Simulation summary

According to r²SCAN, In in I4/mmm (body-centred tetragonal structure, in shear on (011) along [11-1], other stresses relaxed) (remark: in r2SCAN the structure is unstable, or nearly so, even before it's strained) has a deformation energy (1.4% strain in shear) of 0.1 meV atom⁻¹, a deformation energy (2.4% strain in shear) of 0.2 meV atom⁻¹, a deformation energy (3% strain in shear) of 0.3 meV atom⁻¹, a deformation energy (3.5% strain in shear) of 0.4 meV atom⁻¹, a deformation energy (3.9% strain in shear) of 0.5 meV atom⁻¹ and a deformation energy (4.4% strain in shear) of 0.6 meV atom⁻¹. At the r2SCAN+rVV10//rev-vdW-DF2 level, the SiH₂Cl₂* → SiH₂Cl* + Cl* step on Si-terminated CoSi₂(111) at a PF₃ precoverage of 1.8 nm⁻² (1.12 nm² cell) (remark: not checked against measurements) shows an energy of reaction with all species adsorbed separately of -0.73 eV. According to DD-PBE0 on HSE06 geometries, chlorine at the oxygen position paired with fluorine at the oxygen position in monoclinic zirconium(IV) oxide in P2₁/c (charge +1, spin 1/2, on the O site with 3 Zr at a mean 2.09 Å and the O site with 3 Zr at a mean 2.09 Å, about C1 symmetry, nucleus: O with 4 Zr at 2.14 to 2.27 Å, 2.17 Å from the atom with the most spin) has an isotropic ¹⁷O HFCC of 2.53 MHz, an anisotropic ¹⁷O hyperfine coupling constant b (A∥ = a + 2b) of -3.18 MHz, a ¹⁷O C_Q of -0.80 MHz and a spin-up minus spin-down electron count in the atom's Voronoi cell of 0.035 electrons. According to HSE06 at r2SCAN's lattice, C on O's site next to N on O's site in HfZrO4 in Pc (polar orthorhombic phase, Hf and Zr in alternate (001) planes, charge +3, at a 4-fold site of O and a 3-fold site of O, C1 symmetry, local vibrational mode: the 3rd highest of 3) (remark: its lab check passed, but had no case like this; the structure may be metastable in r2SCAN; may lie within the host's longitudinal optical band) has a harmonic vibrational frequency of 838 1/cm. At the r2SCAN ΔSCF level, nitrogen at the oxygen position paired with hydrogen at an interstitial site in cubic scandium sesquioxide (charge 0, atom: Sc with 5 O at 2.11 to 2.14 Å, 1 N at 2.14 Å and 1 H at 2.18 Å, 2.1 Å from the defect) (remark: such values missed their lab check, which had only other elements) shows a scandium 2p core-electron binding energy minus its value at the same site in the defect-free lattice of -0.35 eV, a Sc 2p core-level shift with respect to the site-averaged pristine bulk value of -0.38 eV, a Sc 2p BE shift due to initial-state effects, relative to the same lattice site in the pristine bulk of -0.23 eV and a final-state relaxation contribution to the Sc 2p BE shift from the perfect-lattice value at the same site of -0.12 eV. According to LAK on r2SCAN geometries, V-substituted 4H-SiC (P63mc, dopant concentration 7.6×10²⁰ cm⁻³, 1.56% of Si positions) (periodic array of neutral dopants, site beside 4 C (quasi-cubic), at the undoped r2SCAN lattice, site symmetry m, no spin-orbit coupling) (remark: not checked against measurements; another form is close in energy, and other methods may prefer it) has a computed average energy of the second-lowest majority-spin V d gap state above the VB edge of 2.02 eV, a computed bottom of the second-lowest majority-spin V d level in the gap (above the valence band edge) of 1.98 eV, a computed top of the second-lowest majority-spin V d level in the gap (above the valence band edge) of 2.05 eV, an occupation of the second-lowest majority-spin V d level in the band gap of 0.0 % and a share on V of the second-lowest majority-spin V d level in the gap of 86 %. At the r²SCAN level, Mg at the Σ11 (113)[1-10] symmetric tilt grain boundary in bcc Mo (substituting for Mo, 1.01 solute atoms per nm²) shows a smallest distance between an magnesium atom and any molybdenum atom of 2.80 Å, a Bader charge q_B of the Mg impurity of 1.57 e and a GB expansion along the plane normal, referenced to the clean GB of 0.02 Å. At the RPBE//rev-vdW-DF2 level, the reaction HCl* → Cl* + H* on Si-terminated NbSi2(10-12) precovered with 13.7 O per nm² (1.53 nm² cell) (remark: not checked against measurements; the surface itself rearranges; the layer rearranges into a lower form than its reference; an adsorbed state may be short-lived; only a state on top of the layer, and a chemisorbed one may have been missed; the layer has a lower arrangement that the search missed; may include a further rebuilding of the surface) shows an energy of reaction with all species adsorbed separately of -2.09 eV. According to HSE, oxygen at the sulfur position paired with selenium at the sulfur position in 2H-moly disulfide in P6₃/mmc (2H polytype, at the measured lattice, charge 0, C1 symmetry, local vibrational mode: the highest of 4) has a harmonic vibrational frequency of 567 1/cm. At the ωB97M-V/SMD//B3LYP-D4 level, the intermediate in the aqueous cleavage of the Si-H bond of Si(OSiH3)2(SiH3)-H (a cluster model of silicon's native oxide) by water (helped by NH3) (3 further explicit waters, etchant at 1 mol/L, associative path; at this point: adduct) shows a Wiberg bond order between the central Si and the leaving H of 0.81, an IAO charge on the central Si atom of 1.22 e and a leaving-hydrogen IAO charge of -0.23 e. According to r2SCAN+rVV10, bismuth at the tellurium position in rhombohedral diantimony tritelluride (on the 6c site with 3 Sb neighbours at a mean 3.00 Å) has a Bader charge of the Bi atom in charge state -1 of 0.14 e. According to HSE, the Si-Si + Cl complex at a regular bond near the nitrided SiO₂/Si(001) interface (1.2 Å into the Si from interface 1) (remark: one site in one model) has a net spin moment, q = -1 of 0.00 Bohr magnetons, a d_min of the Cl atom (bond to Si, q = -1) of 2.489 Å and an IAO-based partial atomic charge on Cl at total charge -1 of -0.50 e. At the GGA-PBEsol level, the band of the N-H stretch of hydrogen-bonded NH bonded to two Si (one mode per cell) at the reacting site after the step N-H* + B2H6 → N-B2H5* + H2 on β-Si₃N₄(0001) with 6.0 NH₂/nm² and 6.0 NH/nm² (1.5 nm² cell) (remark: such values missed their lab check in r2SCAN+rVV10; the product may have lower forms) shows a harmonic frequency of 3071 1/cm. According to r²SCAN, indium at the aluminum position in rhombohedral lanthanum aluminium oxide in R3̄c has a Bader charge of the In atom in charge state 0 of 1.99 e. According to one-shot HSE06 on r2SCAN+rVV10 orbitals and geometries, a free-standing SnO₂(110) thin film (rutile, P42/mnm, 4 cation layers) (2×1 cell, with 2 × (O added as a peroxide) on each face per 43 Å² cell) (remark: not checked against measurements) has a surface formation energy (mean of both faces, relative to the crystal and free O2 at 0 K) of 2.0 J/m2, a total energy referenced to the bulk P42/mnm rutile phase and isolated O₂ molecules (T = 0 K) of 667.7 meV per cation, a chemisorption energy per O from O₂ as a peroxo species on the bare film (negative when favoured) of 1.041 eV and a change in ionization potential relative to the bare film (from the bulk VBM, averaged over both surfaces) of 0.22 eV. According to HSE06 ΔSCF on r2SCAN+rVV10 geometries, a surface Ti atom (bonded to 5 O, and to N of the adsorbate; 0.7 Å below the adsorbate-free surface's top heavy atom) beside intact adsorbed pyridine on clean anatase TiO₂(101) (coverage 0.86 per nm²) (remark: its calibration, in a metal, may not carry over; less sure for a transition metal in a compound) has a Ti 2p3/2 BE (vs. E_vac of the adsorbate-free surface, one-point calibration to experiment) of 463.66 eV.